hexagonal La2O3 in P-3m1, Al on La's site next to a vacancy of La by DFT-HSE06 (remark: the host may rearrange around Al_La–v_La(-1); Al_La–v_La can rearrange into a lower defect) -> transition level above valence band (-1/-3) 1.62 eV, transition level below conduction band (-1/-3) 3.69 eV
InNbO4 in P2/c, Mg at the In position (Mg_In) by DFT-HSE06 -> transition level above valence band (+1/-1) 1.04 eV, transition level below conduction band (+1/-1) 3.84 eV
InAsS3 in Pnma, N at the S position (N_S), site 4c at 0.32 0.25 0.2 by DFT-HSE06 -> transition level above valence band (+1/-1) 1.05 eV, transition level below conduction band (+1/-1) 0.61 eV
corundum (Al2O3), Si-N pair (Si_Al–N_O) by DFT-r2SCAN -> transition level above valence band (+3/+2) -0.13 eV, transition level above valence band (+2/+1) -0.18 eV, transition level above valence band (+1/0) 1.52 eV, transition level above valence band (0/-2) 6.54 eV
NaRhZrO4 in Imma, N on O's site, site 8h at 0 0.05 0.25 by DD-RSH-CAM -> transition level above valence band (+1/0) 0.60 eV, transition level below conduction band (+1/0) 4.13 eV, transition level above valence band (0/-1) 2.65 eV, transition level below conduction band (0/-1) 2.08 eV
Bi2Ge2S5 in P-3m1, S vacancy defect (Vac_S), site 1a at 0 0 0 by DD-RSH-CAM (remark: further charges may be stable; By its imaginary polar vibration the perfect crystal would distort at 0 K, and these numbers are for the undistorted form) -> transition level above valence band (+2/+1) 0.78 eV, transition level below conduction band (+2/+1) 0.00 eV, transition level above valence band (+1/0) 0.78 eV, transition level below conduction band (+1/0) 0.00 eV
Cd4Te3Se in Pmm2, Te-on-Cd antisite (Te_Cd), site 1a at 0 0 0 by DFT-HSE06 -> transition level above valence band (+2/+1) 0.21 eV, transition level below conduction band (+2/+1) 1.18 eV, transition level above valence band (+1/0) 0.52 eV, transition level below conduction band (+1/0) 0.87 eV
orthorhombic CaTiO3 in Pnma, O vacancy, site 4c at 0.48 0.25 0.58 by DFT-HSE06 (remark: further charges may be stable; By its imaginary polar vibration the perfect crystal would distort at 0 K, and these numbers are for the undistorted form) -> transition level above valence band (+2/+1) 3.92 eV, transition level below conduction band (+2/+1) 0.00 eV, transition level above valence band (+1/0) 3.92 eV, transition level below conduction band (+1/0) 0.00 eV
Ruddlesden–Popper Ba3Zr2O7, O vacancy defect (Vac_O), site 2b at 0 0 0.5 by r2SCAN with HSE06 band edges (remark: further charges may be stable) -> transition level above valence band (+2/+1) 3.47 eV, transition level below conduction band (+2/+1) 1.21 eV, transition level above valence band (+1/0) 4.40 eV, transition level below conduction band (+1/0) 0.29 eV
Zn2As2O7 in C2/c, Eu at the Zn position (Eu_Zn), site 8f at 0.16 0.32 0.17 by r2SCAN with HSE06 band edges -> transition level above valence band (+1/0) 3.13 eV, transition level below conduction band (+1/0) 1.06 eV
WMoS4 in Cmm2, S vacancy defect (Vac_S), site 4e at 0 0.12 0.33 by DD-RSH-CAM -> transition level above valence band (0/-1) 0.82 eV, transition level below conduction band (0/-1) 0.75 eV
Sr2ZnO3 in Pnma, Al on Zn's site by DFT-HSE06 -> transition level above valence band (+1/0) 4.27 eV, transition level below conduction band (+1/0) 0.03 eV
Mg3ZnS4 in P-43m, Li on Zn's site by r2SCAN with HSE06 band edges -> transition level above valence band (0/-1) 1.07 eV, transition level below conduction band (0/-1) 3.03 eV
ZrS3 in P21/m, H interstitial defect (H_i) by r2SCAN+rVV10 with HSE06 band edges -> transition level above valence band (+1/-1) 1.11 eV, transition level below conduction band (+1/-1) 0.87 eV
Ba2MgGa2P4 in C2/m, Ba vacancy defect (Vac_Ba) by r2SCAN with HSE06 band edges (remark: further charges may be stable) -> transition level above valence band (+2/0) 0.49 eV, transition level below conduction band (+2/0) 0.42 eV, transition level above valence band (0/-2) 0.77 eV, transition level below conduction band (0/-2) 0.15 eV
InGa3N4 in Cm, Sn at the In position (Sn_In) by DFT-HSE06 -> transition level above valence band (+1/0) 2.16 eV, transition level below conduction band (+1/0) 0.02 eV